* monoclinic Ge6S4SeTe [Cm, monoclinic]: GGA-PBEsol volume 21.1 Å³ per atom
* P2S7 [P-1], neutral P vacancy (site 1 of 2), 36-atom cell: vdW-DF-C09 net spin moment of the cell 1 μB, largest spin moment on one atom 0.372 μB
* tetragonal Cu2GaHf2 [P4/mbm, tetragonal], neutral Cu self-interstitial, pure-element reservoirs, 30-atom supercell: r2SCAN+SOC (remark: doubtful: it includes the strain energy of another functional's geometry) formation energy 0.81 eV
* cubic ordered Mg0.75Hg0.25Te [P-43m, cubic], Ga on the Hg site, on 1 of 4 sublattice sites: r²SCAN lattice constant a 6.489 Å, mean distance from the doped site to its 4 nearest neighbours 2.808 Å, change in volume per atom -0.104 %
* TiCo2Al, (100) film, about 9 Å thick (on the ordered crystal's own axes), with Ni for the outermost Al: GGA-PBEsol (remark: doubtful: the cells may be in different spin or electronic states, so their differences needn't come from the stated change) magnetic moment 0.19 μB per atom
* rhombohedral Cu2MgPtSc4(10-10) [R-3m, rhombohedral], 6.7 Å thick: GGA-PBEsol calculated band gap 0.00 eV
* monoclinic PdS4Sn [C2/m, monoclinic]: DFT-LDA calculated widest gap near the Fermi level 0.401 eV, calculated gap between filled and empty levels 0.401 eV
* trigonal CrF6InSn [P3, trigonal], 2D sheet, 2-layer slab: r2SCAN+rVV10 (remark: doubtful) electron affinity 6.83 eV
* monoclinic InNa3Sb2 [P21/c, monoclinic], Sn on the Sb site (site 3 of 4), on 1 of 16 sublattice sites: GGA-PBEsol (remark: doubtful) net spin moment of the cell 0.331 μB, largest spin moment on one atom 0.057 μB
* Al3Yb, slab cut parallel to the (311) plane, thickness of about 8 Å, with substitution of the outermost Al by Pb: r²SCAN work function 3.66 eV
* tetragonal InRh2Zr2 [P4/mbm, tetragonal]: PET-OMat-S (machine-learned potential) formation energy -0.72 eV per atom
* Cr2Co2NiPt3 [Fmmm]: HSE (remark: doubtful: the cell isn't fully relaxed) magnetic moment 1.57 μB per atom